HSE06 predicts that CoRuW6 (Pm-3, cubic) has a computed VBM–CBM gap of 0.00 eV.

PBEsol gives Si7Sn (I-42m) a bulk elastic modulus of 85 GPa.

SevenNet-l3i5 (machine-learned potential) predicts that LaY2Al9 (R-3m) (remark: without LO-TO splitting) has a highest Γ-point phonon frequency of 330 cm^-1.

In experiments on ZnSiO3 (amorphous), the refractive index is 1.65 (at 589 nm). r2SCAN predicts that zinc metasilicate (R3c, rhombohedral) has a mean high-frequency relative permittivity of 3.722, a zero-frequency electronic refractive index (directional average) of 1.929 and a n_e − n_o of -0.026.

r2SCAN predicts that MgO3Zn2 (P-4m2, tetragonal) has a lowest zone-centre optic mode frequency (negative when imaginary) of 81.42 cm^-1, a κ_l,avg (300 K) of 29.82 W m⁻¹ K⁻¹, an in-plane (⊥ c) lattice thermal conductivity at 300 K of 34.15 W m⁻¹ K⁻¹, a c-axis component of the lattice thermal conductivity tensor at 300 K of 21.15 W m⁻¹ K⁻¹ and a κ_l,avg (300 K, no isotope scattering) of 31.96 W m⁻¹ K⁻¹.

GAM gives BiInPb2S5 (Cmc21, orthorhombic) (remark: doubtful: it relaxed to a cell whose proportions differ from the given one's by over 8%) an electron effective mass m* of 0.33 m₀.

HSE06+D3(BJ) predicts that CuSiSO2 (Pmc21) (remark: doubtful) has an atomic volume of 13.8 A^3/atom.

PBEsol predicts that CaF6Pd (Fm-3m, cubic) has a lowest zone-centre optic mode frequency (negative when imaginary) of -49.84 cm^-1, a mean high-frequency relative permittivity of 2.357, a zero-frequency electronic refractive index (directional average) of 1.535 and a n_e − n_o of 0.000.

HSE12s+SOC gives Al4Pt2Ru (R-3m, rhombohedral) a computed VBM–CBM gap of 0.00 eV.

HISS predicts that PbTi5 (P2/m, monoclinic) has an atomic volume of 18.1 A^3/atom.

PBEsol gives Be2CdZn3Te6 (P3m1) a lowest zone-centre optic mode frequency (negative when imaginary) of 24.63 cm^-1, a mean high-frequency relative permittivity of 8.514 and a zero-frequency electronic refractive index (directional average) of 2.918.

PET-OMat-S (machine-learned potential) predicts that quaternary Heusler CrFeCoGe (F-43m) has a VRH shear modulus G of 77.68 GPa, an E_Hill of 207.2 GPa, a C11 of 262.5 GPa, a C12 of 180.0 GPa, a C44 of 118.5 GPa and a Poisson's ratio from the Hill-averaged bulk and shear moduli of 0.334.

PBEsol+DMFT predicts that L12 Pt3Ti (Pm-3m, cubic) (+1% [111] uniaxial strain) has a maximum long-time d-shell magnetic moment in the paramagnetic phase of 0.101 μ_B, a maximum instantaneous local moment of a d shell of 1.554 μ_B and a quasiparticle mass enhancement factor m*/m_b of 1.077.

SCAN gives CoIrSi2 (Pmn21, orthorhombic) (remark: doubtful: it includes the strain energy of another functional's geometry) a formation enthalpy of -0.60 eV atom⁻¹.

SevenNet-0 (machine-learned potential) predicts that AgRu7 (P4/mmm, tetragonal) (constrained to the AgCu7 lattice) has a lowest zone-centre optic mode frequency (negative when imaginary) of 58.52 cm^-1.

SevenNet-0 (machine-learned potential) predicts that O9Sc5Y (P31m, trigonal) has a formation enthalpy of -3.47 eV atom⁻¹.

optB88-vdW gives Cd2Pb3SeTe4 (R-3m, rhombohedral) a computed VBM–CBM gap of 0.16 eV.

r2SCAN gives CaHfO8V2 (I-4m2, tetragonal) (remark: without LO-TO splitting) a highest Γ-point phonon frequency of 925 cm^-1.

PBEsol gives Mg2Hg4STe5 (P3m1) a lowest zone-centre optic mode frequency (negative when imaginary) of 15.28 cm^-1.

In the lab, F2 (solid) at ambient pressure shows a density of 1.9 g/cm³. HSE06+D3 gives fluorine (Fmmm, orthorhombic) (at a pressure of 1 GPa) a ρ of 2.205 g/cm^3.

optB88-vdW gives BeCd2MgS2Se2 (Pm, monoclinic) (remark: doubtful: it includes the strain energy of another functional's geometry) a formation enthalpy of -0.92 eV atom⁻¹.

HSE06 gives ordered HgGeP1.5Sb0.5 (C2, monoclinic) a computed E_g (direct) of 0.275 eV.

HSE06 predicts that ordered LaIn0.5Ga1.5Al2 (Amm2, orthorhombic) (+1.6% [001] uniaxial strain) has an atomic volume of 21.5 A^3/atom.

WC gives BaN2Zr (P4/nmm, tetragonal) an atomic volume of 17.8 A^3/atom.